compound & space group & method & formation energy [eV/atom] \\
\hline
GdHoCu$_{2}$O$_{4}$ & P$\bar{3}$m1 & r2SCAN & -2.56 \\
Li$_{3}$ErY$_{2}$Se$_{6}$ & C2/m & r2SCAN & -1.96 \\
CdBrCl & R3m & r2SCAN+rVV10 & -1.23 \\
FrCuBr$_{3}$ & I4/mmm & r2SCAN+rVV10 & -1.09 \\
Y$_{4}$PTeSe$_{2}$ & P2/m & r2SCAN+rVV10 & -1.92 \\
MnFeB & Cmcm & r2SCAN & -0.27 \\
Y$_{6}$Fe$_{2}$Cu & Immm & r2SCAN & 0.04 \\
SrAu$_{12}$Al$_{6}$ & R$\bar{3}$m & r2SCAN & -0.37 \\
In$_{2}$BiP & I$\bar{4}$2d & r2SCAN+rVV10 & -0.16 \\
CaSn(SO$_{4}$)$_{3}$ & R3c & r2SCAN & -1.79 \\
LaAsP & P21/c & r2SCAN & -1.23 \\
Cs$_{4}$H$_{2}$S & I$\bar{4}$2d & r2SCAN+rVV10 & -0.69 \\
Fr2IrCl6 & Fm-3m & r2SCAN+rVV10 & -1.52 \\
CuTaS$_{2}$ & P6$_{3}$mc & r2SCAN & -0.91 \\
Ca$_{2}$SnBi$_{4}$ & I4/mmm & r2SCAN+rVV10 & -0.47 \\
AgBiPdSe$_{3}$ & P2$_{1}$2$_{1}$2$_{1}$ & r2SCAN+rVV10 & -0.32 \\
WPt12Zn3 & P4/mmm & r2SCAN & -0.36 \\
TlMn(PO$_{4}$)$_{2}$ & R$\bar{3}$ & r2SCAN+U & -2.00 \\
Ag$_{3}$AuO$_{2}$ & R$\bar{3}$m & r2SCAN & -0.14 \\
Sc$_{12}$Fe$_{6}$Bi & Im$\bar{3}$ & r2SCAN & -0.08 \\
Nb$_{2}$SiSe$_{4}$ & P2$_{1}$/c & r2SCAN+rVV10 & -0.90 \\
WRhPd & Cmcm & r2SCAN & -0.16 \\
Na$_{2}$Mo$_{2}$O$_{5}$(SeO$_{3}$)$_{2}$ & C2/c & r2SCAN & -1.70 \\
NiPtZnAl & F$\bar{4}$3m & r2SCAN & -0.65 \\
KCdAu$_{3}$(CN)$_{6}$ & P312 & r2SCAN & 0.12 \\
Cs$_{2}$K$_{3}$NpO$_{6}$ & C2/m & r2SCAN & -2.17 \\
Bi$_{2}$GeSe$_{4}$ & R$\bar{3}$m & r2SCAN+rVV10 & -0.36 \\
AuLa₂N & No. 62 & r2SCAN+rVV10 & -1.16 \\
K3Pa2PuTe6 & C2/m & r2SCAN+rVV10 & -1.26 \\
Fr$_{2}$Se$_{3}$ & Cmc2$_{1}$ & r2SCAN+rVV10 & -0.95 \\
perovskite strontium niobium oxynitride & - & r2SCAN & -2.49 \\
CrHf$_{3}$Se$_{8}$ & R$\bar{3}$m & r2SCAN+rVV10 & -1.28 \\